Q: What does r²SCAN+rVV10 give for H2S on unpassivated, bare Pd(111) (molecular adsorbate, areal density 0.95 nm⁻²)?
A: The shortest bond from adsorbate S to surface Pd is 2.29 Å and the largest change in S-H bond length on adsorption is 0.013 Å.